DFT results

r²SCAN predicts that FeHf$_{8}$Te$_{6}$ in No. 59 has a rigidity modulus of 40.0 GPa, a Young's modulus E of 99.7 GPa, a Poisson ratio of 0.25, a density ρ of 9.95 g/cc, a bulk modulus −V(∂P/∂V) of 65.2 GPa and a universal anisotropic index of 0.23.

r²SCAN+rVV10 predicts that cesium tetrathiotungstate (Cs$_{2}$WS$_{4}$) in No. 62 has an energy above the convex hull of 0.0 meV/atom, an atomization energy per atom of 4.40 eV/atom, a density ρ of 4.16 g/cc and a heat of formation with spin-orbit effects included of -1.212 eV/atom.

r²SCAN+rVV10 gives RbCeNiSe$_{3}$ in No. 63 a mean net atomic charge of Rb from Bader analysis of 0.81 e, a mean net atomic charge of Ce from Bader analysis of 1.80 e, a mean net atomic charge of Ni from Bader analysis of 0.42 e and a mean net atomic charge of Se from Bader analysis of -1.01 e.

r²SCAN+rVV10 predicts that AgNTe$_{2}$ in No. 65 has a formation energy from the elements of 0.1 eV/atom.